Calculated properties

Compound, Space group, Case, Functional, Calculated band gap [eV]
ordered CaHf₀.₅Zr₀.₅O₃, "Fm-3m, cubic", in the Pb₂HfZrO₆ lattice, HSEsol, 4.93
ZrGeO₄ (zirconium orthogermanate), "P2₁, monoclinic", -, GW (G0W0 from PBE), 4.96
KCsHCl, "P4mm, tetragonal", +1.2% strain applied along the [001] axis, HSE06@PBE, 3.95
FeSeS, "Pmn2₁, orthorhombic", "ε_biax = +2.4% in the (100) plane, all other strains zero", GW (G0W0 from PBEsol), 0.60